Calculated properties

[r2SCAN] hexagonal Ru (space group P6_3/mmc), (0001) cleavage with Sc replacing Ru atoms at the fracture plane, scandium sheet concentration 3.95/nm², equivalent to 1 in every 4 primitive planar cells, neutral supercell, split at an interlayer distance of 2.13 Å and then relaxed, Sc on the exposed face: work function (of the face with Sc) = 4.19 eV
[r2SCAN+rVV10] Cu(100) under 1.5% of biaxial compression: work function = 4.64 eV